{"formula": "Ba2CoKN", "sg": "P4/mmm, no. 123", "xc": "BEEF-vdW", "E_form [eV/atom]": 0.2}
{"formula": "Al2Ir2MnNiZr2", "sg": "Fmm2, no. 42", "xc": "GAM", "E_form [eV/atom]": -0.5}
{"formula": "NbRh5V4", "sg": "P4/mmm, no. 123", "xc": "PBEsol", "E_form [eV/atom]": -0.4}
{"formula": "ordered Sn0.5Si0.5C", "sg": "Pmm2, no. 25", "xc": "MS2", "E_form [eV/atom]": 0.8}
{"formula": "Ga4N3P", "sg": "R3m, no. 160", "xc": "HSE06", "remark": "doubtful: it includes the strain energy of another functional's geometry", "E_form [eV/atom]": -0.3}
{"formula": "Mn2RuAuSb2", "sg": "P-4m2", "xc": "LDA", "E_form [eV/atom]": 0.2}
{"formula": "O12ReW3", "sg": "Im-3m, no. 229", "xc": "HSE06", "remark": "doubtful: it includes the strain energy of another functional's geometry", "E_form [eV/atom]": -1.9}
{"formula": "AsS3Si", "sg": "C2/m, no. 12", "xc": "TPSS", "remark": "doubtful: it includes the strain energy of another functional's geometry", "E_form [eV/atom]": -0.4}